Compound	Symmetry	Case	Method	Result
Ni4Pt2Si3	Amm2	-	PBE	unit-cell parameter a 3.319 Å; cell parameter along the b axis 11.06 Å; cell parameter along the c axis 6.258 Å; mass density 10.25 g cm⁻³; mean NN distance 2.340 Å; shortest Pt–neighbor distance in the first coordination shell 2.352 Å
ordered MoS0.5Se1.5	Pmn21, orthorhombic	-1.6% biaxial strain in the (001) plane	r²SCAN+D3(BJ)	longest S bond length in the first coordination shell 2.395 Å; out-of-plane strain normal to (001) 0.750 %